Computed values

With r2SCAN-D4//ωB97X-D3(BJ), we obtain for the gas-phase dipolar dissociation e⁻ + Se(CF3) → CF3⁺ + Se⁻ + e⁻ (remark: not checked against measurements) a thermodynamic threshold (T = 0 K) of 9.65 eV.
With r2SCAN-D4//ωB97X-D3(BJ), we obtain for the gas-phase dissociative electron attachment e⁻ + Al(nPr)Cl → AlCl⁻ + nPr (remark: not checked against measurements) a thermodynamic threshold (T = 0 K) of 1.07 eV.
Calculations on dissociative electron attachment to gas-phase GaClBr yielding GaCl⁻ + Br with PBE0-D3(BJ)//ωB97X-D3(BJ) (remark: not checked against measurements) yield a thermodynamic threshold (T = 0 K) of 1.34 eV.
Calculations on the gas-phase dissociative electron attachment e⁻ + Htfac → CH3C(O)CHC(CF2)OH⁻ + F (parent molecule: trifluoroacetylacetone (enol)) with PBE0-D3(BJ)//ωB97X-D3(BJ) (remark: not checked against measurements) yield a thermodynamic threshold (T = 0 K) of 2.75 eV.
Calculations on dissociative electron ionisation of an isolated CH2FCN molecule giving neutral CH2FC, N⁺ and 2 outgoing electrons (parent molecule: fluoroacetonitrile) with ωB97M-V//ωB97X-D3(BJ) yield a thermodynamic threshold (T = 0 K) of 23.45 eV.
With r2SCAN-D4//ωB97X-D3(BJ), we obtain for the gas-phase dissociative electron attachment e⁻ + GeBr → Ge⁻ + Br (remark: not checked against measurements) a thermodynamic threshold (T = 0 K) of 2.22 eV.
With B2GP-PLYP-D3(BJ)//ωB97X-D3(BJ), we obtain for the Ta(OH)⁺ + OH + 2e⁻ channel in electron ionization of gas-phase Ta(OH)2 (remark: not checked against measurements; a ground state's spin is unsure; spin-contaminated) a thermodynamic threshold (T = 0 K) of 12.73 eV.
Calculations on the AlCl2⁺ + NH2 + 2e⁻ channel in electron ionization of gas-phase AlCl2(NH2) with B2GP-PLYP-D3(BJ)//ωB97X-D3(BJ) (remark: not checked against measurements) yield a thermodynamic threshold (T = 0 K) of 12.35 eV.
With B2GP-PLYP-D3(BJ)//ωB97X-D3(BJ), we obtain for the gas-phase dissociative electron attachment e⁻ + Mo(vinyl)F5 → MoF5 + C2H3⁻ (remark: not checked against measurements) a thermodynamic threshold (T = 0 K) of 0.88 eV.
Calculations on the reaction TiF2(OH)2(g) + e⁻ → TiF2(OH)⁻(g) + OH(g) with B2GP-PLYP-D3(BJ)//ωB97X-D3(BJ) (remark: not checked against measurements) yield a thermodynamic threshold (T = 0 K) of 3.97 eV.
With PBE0-D3(BJ)//ωB97X-D3(BJ), we obtain for the gas-phase dissociative electron attachment e⁻ + LaH(OMe)2 → La(OMe)2 + H⁻ (remark: not checked against measurements) a thermodynamic threshold (T = 0 K) of 2.06 eV.
Calculations on the gas-phase dissociative electron attachment e⁻ + AlMe2(SiCl3) → AlMe2 + SiCl3⁻ with ωB97M-V//ωB97X-D3(BJ) (remark: not checked against measurements) yield a thermodynamic threshold (T = 0 K) of 0.25 eV.
With B2GP-PLYP-D3(BJ)//ωB97X-D3(BJ), we obtain for dissociative electron ionisation of an isolated MoF2Cl2 molecule giving neutral MoFCl2, F⁺ and 2 outgoing electrons (remark: not checked against measurements) a thermodynamic threshold (T = 0 K) of 21.98 eV.
With ωB97M-V//ωB97X-D3(BJ), we obtain for the gas-phase dissociative ionization e⁻ + InH2(NEtMe) → InH2 + NEtMe⁺ (rearranged) + 2 e⁻ (remark: not checked against measurements) a thermodynamic threshold (T = 0 K) of 7.86 eV.
With r2SCAN-D4//ωB97X-D3(BJ), we obtain for the gas-phase ion-pair formation e⁻ + RhCp(C2Me2)(CO) → Rh(C2Me2)(CO)⁺ + Cp⁻ + e⁻ (C2Me2: 2-butyne) (remark: not checked against measurements) a thermodynamic threshold (T = 0 K) of 8.42 eV.
With PBE0-D3(BJ)//ωB97X-D3(BJ), we obtain for the gas-phase dissociative electron attachment e⁻ + FeCp → Fe + Cp⁻ (remark: not checked against measurements; a ground state's spin is unsure) a thermodynamic threshold (T = 0 K) of 0.95 eV.
Calculations on electron-impact dissociative attachment of HfF4(PH3) gas forming HfF3(PH3) and F⁻ with r2SCAN-D4//ωB97X-D3(BJ) (remark: not checked against measurements) yield a thermodynamic threshold (T = 0 K) of 3.62 eV.
Calculations on the reaction AsO(OH)2(g) + e⁻ → AsO(OH)⁻(g) + OH(g) with ωB97M-V//ωB97X-D3(BJ) (remark: not checked against measurements) yield a thermodynamic threshold (T = 0 K) of 0.60 eV.
Calculations on the gas-phase dissociative ionization e⁻ + IrH(chd) → IrH + chd⁺ + 2 e⁻ (chd: 1,3-cyclohexadiene) with B2GP-PLYP-D3(BJ)//ωB97X-D3(BJ) (remark: not checked against measurements) yield a thermodynamic threshold (T = 0 K) of 11.36 eV.
With ωB97M-V//ωB97X-D3(BJ), we obtain for the gas-phase dissociative electron attachment e⁻ + TiCl4(OMe2) → TiCl3(OMe2)⁻ + Cl (remark: not checked against measurements; far from the other functionals) a thermodynamic threshold (T = 0 K) of 1.27 eV.
Calculations on the gas-phase dissociative ionization e⁻ + SiF3Cl → SiF3 + Cl⁺ + 2 e⁻ with ωB97M-V//ωB97X-D3(BJ) (remark: not checked against measurements) yield a thermodynamic threshold (T = 0 K) of 18.09 eV.
Calculations on the gas-phase dissociative electron attachment e⁻ + BMe2(CH2tBu) → BMe(CH2tBu)⁻ + CH3 with ωB97M-V//ωB97X-D3(BJ) (remark: not checked against measurements) yield a thermodynamic threshold (T = 0 K) of 4.15 eV.
Calculations on electron-impact dissociative attachment of CoOF gas forming CoF and O⁻ with r2SCAN-D4//ωB97X-D3(BJ) (remark: not checked against measurements; a ground state's spin is unsure) yield a thermodynamic threshold (T = 0 K) of 3.52 eV.
With ωB97M-V//ωB97X-D3(BJ), we obtain for the gas-phase dissociative electron attachment e⁻ + CF3CH2OCF2CHF2 → CF3CH2OCF2⁻ + CHF2 (parent molecule: 1,1,2,2-tetrafluoroethyl 2,2,2-trifluoroethyl ether) (remark: not checked against measurements) a thermodynamic threshold (T = 0 K) of 2.23 eV.
Calculations on the dipolar dissociation (DD) channel e⁻ + ReO2F → F⁻ + [ReO2]⁺ + e⁻ (gas phase) with PBE0-D3(BJ)//ωB97X-D3(BJ) (remark: not checked against measurements; a ground state's spin is unsure) yield a thermodynamic threshold (T = 0 K) of 11.92 eV.
Calculations on the gas-phase ion-pair formation e⁻ + SeBr2 → SeBr⁺ + Br⁻ + e⁻ with r2SCAN-D4//ωB97X-D3(BJ) (remark: not checked against measurements) yield a thermodynamic threshold (T = 0 K) of 7.75 eV.
Calculations on the dipolar dissociation (DD) channel e⁻ + SiI3 → I⁻ + [SiI2]⁺ + e⁻ (gas phase) with r2SCAN-D4//ωB97X-D3(BJ) (remark: not checked against measurements) yield a thermodynamic threshold (T = 0 K) of 7.27 eV.
With r2SCAN-D4//ωB97X-D3(BJ), we obtain for the gas-phase dissociative electron attachment e⁻ + Co(CO)2(NO)(CNMe) → Co(CO)(NO)(CNMe)⁻ + CO (CNMe: methyl isocyanide) (remark: not checked against measurements; the double hybrid and the other functionals disagree) a thermodynamic threshold (T = 0 K) of 0.40 eV.
Calculations on the reaction YCl3(PH3)(g) + e⁻ → YCl2(PH3)⁻(g, weakly bound fragment complex) + Cl(g) with B2GP-PLYP-D3(BJ)//ωB97X-D3(BJ) (remark: not checked against measurements; a ground state's spin is unsure) yield a thermodynamic threshold (T = 0 K) of 4.59 eV.
Calculations on the gas-phase dissociative electron attachment e⁻ + Si(NEt2)2 → Si(NEt2)⁻ + NEt2 with PBE0-D3(BJ)//ωB97X-D3(BJ) (remark: not checked against measurements; a ground state's spin is unsure) yield a thermodynamic threshold (T = 0 K) of 3.06 eV.
With PBE0-D3(BJ)//ωB97X-D3(BJ), we obtain for the gas-phase ion-pair formation e⁻ + MoCpBr → MoCp⁺ + Br⁻ + e⁻ (remark: not checked against measurements) a thermodynamic threshold (T = 0 K) of 7.21 eV.
Calculations on dissociative electron ionisation of an isolated C6F12O molecule giving neutral CF3CF2C(O)C(CF3)2, F⁺ and 2 outgoing electrons (parent molecule: perfluoro(2-methyl-3-pentanone)) with PBE0-D3(BJ)//ωB97X-D3(BJ) yield a thermodynamic threshold (T = 0 K) of 21.65 eV.